Simulation summary

DFT-PBE predicts that a 2D form of molybdenum ditelluride has an ionization energy of 4.89 eV.